With r2SCAN, we obtain for Ni9ZnSi2 (space group P4/mmm) (remark: metallic, and in good metals electrons carry most of the heat) a bulk over shear modulus of 2.06, a longitudinal sound speed of 6.57 km/s, a transverse sound speed of 3.57 km/s, a mean sound speed of 3.98 km/s, a Debye temperature of 539 K and a minimum lattice thermal conductivity of 1.6 W/(m K).
With r2SCAN, we obtain for LaAu2In4 (space group Pnma) (remark: metallic, and in good metals electrons carry most of the heat) a bulk over shear modulus of 2.46, a longitudinal sound speed of 3.45 km/s, a transverse sound speed of 1.77 km/s, a mean sound speed of 1.98 km/s, a Debye temperature of 206 K and a minimum lattice thermal conductivity of 0.47 W/(m K).
With r2SCAN, we obtain for Ti3Te (space group Pm-3m) (remark: metallic, and in good metals electrons carry most of the heat) a bulk over shear modulus of 3.27, a longitudinal sound speed of 4.96 km/s, a transverse sound speed of 2.31 km/s, a mean sound speed of 2.60 km/s, a Debye temperature of 297 K and a minimum lattice thermal conductivity of 0.78 W/(m K).
Calculations on Ag3Sn (space group P-6m2) with r2SCAN (remark: metallic, and in good metals electrons carry most of the heat) yield a bulk over shear modulus of 6.50, a longitudinal sound speed of 3.19 km/s, a transverse sound speed of 1.14 km/s, a mean sound speed of 1.30 km/s, a Debye temperature of 143 K and a minimum lattice thermal conductivity of 0.42 W/(m K).